Calculations on CaMnN3 in Cmcm, orthorhombic with r²SCAN yield a states at the Fermi level of 0.29 per eV per atom.
Calculations on YSc2Sn in P4/mmm, tetragonal with r²SCAN yield a states at the Fermi level of 0.64 per eV per atom.
Calculations on Mg3InSn2 in C2/c, monoclinic with r²SCAN yield a states at the Fermi level of 0.32 per eV per atom.
Calculations on Zn3Ga4Al in R-3m, rhombohedral with r²SCAN yield a states at the Fermi level of 0.33 per eV per atom.
Calculations on ScZr2InC in P4/mmm with r²SCAN yield a states at the Fermi level of 0.46 per eV per atom.
With r²SCAN, we obtain for GeP4 in P21/c a states at the Fermi level of 0.19 per eV per atom.
With r²SCAN, we obtain for Ti4Mn3Pt in Pmmm, orthorhombic a states at the Fermi level of 0.45 per eV per atom.
With r²SCAN, we obtain for Ti2V4Al3C3 in C2/c, monoclinic a states at the Fermi level of 0.42 per eV per atom.
Calculations on Y5Ru2Te2 in Cmcm, orthorhombic with r2SCAN+rVV10 yield a states at the Fermi level of 0.35 per eV per atom.
With r²SCAN, we obtain for Ni3Pt2Ga2 in C2/m, monoclinic a states at the Fermi level of 0.62 per eV per atom.
Calculations on La2Y3Ge4 in P2_1/c, monoclinic with r²SCAN yield a states at the Fermi level of 0.47 per eV per atom.
With r²SCAN, we obtain for Pd2CuAg3 in P-1, triclinic a states at the Fermi level of 0.30 per eV per atom.
With r²SCAN, we obtain for Rh2Ge in Fm-3m, cubic a states at the Fermi level of 0.59 per eV per atom.
With r2SCAN+rVV10, we obtain for CaLa2ScTe4 in P2/m a states at the Fermi level of 0.59 per eV per atom.
Calculations on Sc2Ru3Zn in R-3m, rhombohedral with r²SCAN yield a states at the Fermi level of 0.61 per eV per atom.
With r²SCAN, we obtain for La3Ni4Zn7 in C2/m, monoclinic a states at the Fermi level of 0.59 per eV per atom.
With r²SCAN, we obtain for MgNi3Al2 in P4/mmm a states at the Fermi level of 0.48 per eV per atom.
With r²SCAN, we obtain for Rh2Pd4Pt5 in C2/m, monoclinic a states at the Fermi level of 1.13 per eV per atom.
Calculations on V3W3Si2 in R32, rhombohedral with r²SCAN yield a states at the Fermi level of 0.37 per eV per atom.
Calculations on Sc2SnS in R3m with r²SCAN yield a states at the Fermi level of 0.56 per eV per atom.
With r²SCAN, we obtain for Mg3Zn13 in Amm2, orthorhombic a states at the Fermi level of 0.30 per eV per atom.
With r²SCAN, we obtain for Ca2PdZn2 in C2/c, monoclinic a states at the Fermi level of 0.49 per eV per atom.
With r²SCAN, we obtain for Ba5Sr2Nb3O15 in I4, tetragonal a states at the Fermi level of 0.38 per eV per atom.
With r²SCAN, we obtain for NaLi4Cu3F12 in Im-3 a states at the Fermi level of 0.76 per eV per atom.